Computed values

1. cubic SrTiO3 (Pm-3m) with La on 6.25% of the Sr sites (1.0×10²¹ cm⁻³), periodic array of neutral dopants, at the undoped r2SCAN lattice: DFT-r2SCAN (remark: the same calculation in HSE06 missed its lab check; forms that distort the whole host were lower) spin-orbit correction to the optical effective mass m*<sub>opt</sub> in a rigid-band model of the pristine host at equal electron density 1 %
2. GaN (P63mc) with Zr on 6.25% of the Ga sites (2.7×10²¹ cm⁻³), periodic array of neutral dopants, at the undoped r2SCAN lattice: DFT-r2SCAN (remark: the same calculation in HSE06 missed its lab check; dopant states pin the Fermi level, so the carrier count is an estimate) spin-orbit correction to the optical effective mass m*<sub>opt</sub> in a rigid-band model of the pristine host at equal electron density 0.0 %
3. V-doped 2H-MoSe<sub>2</sub> (P63/mmc) with 4.17% of Mo sites substituted (6.7×10²⁰ cm⁻³), charge-neutral periodic doped supercell of the layered bulk, at the pristine r2SCAN+rVV10 lattice parameters: r²SCAN on r²SCAN+rVV10 geometries (remark: the same calculation in HSE06 missed its lab check) rigid-band optical mass change on switching on spin-orbit coupling (undoped host at the same hole concentration) 0.0 %
4. Ga_Zn-doped Zn<sub>2</sub>SnO<sub>4</sub> (P<sub>4122</sub>) at 6.25% site fraction, 1.5×10²¹ Ga/cm³, neutral dopants in a periodic supercell, site with 6 O neighbours, lattice fixed at the undoped host's r2SCAN values, site symmetry 2: DFT-r2SCAN (remark: the same calculation in HSE06 missed its lab check; another form is close in energy, and other methods may prefer it) spin-orbit correction to the optical effective mass m*<sub>opt</sub> in a rigid-band model of the pristine host at equal electron density 0.0 %